DFT results

With PBEsol, we obtain for orthorhombic BaSn2S5 [Pccn] a heat of formation of -0.9 eV/atom. In experiments on Li(H2SeO3)(HSeO3) (Pc), the formation enthalpy is -1.1847 eV/atom (single crystal, 298.15 K, solution calorimetry). Calculations on monoclinic lithium trihydrogen selenite [Pc] with HSE06 yield a heat of formation of -1.0 eV/atom.